Computed values

We ran r2SCAN+rVV10 on Sn4 cluster adsorbed on clean TiC(100) (most stable structure that is 3D or stands on the surface) and found that its shortest Sn-Sn internuclear distance in the cluster is 2.85 angstrom, its nearest-neighbour distance to surface C is 2.24 angstrom, its total Bader charge of the cluster is 0.64 e, its cluster-projected net spin moment, Hirshfeld scheme is 0.0 Bohr magnetons and its adhesion energy relative to the free cluster frozen in its supported geometry (positive = bound) is 5.72 eV.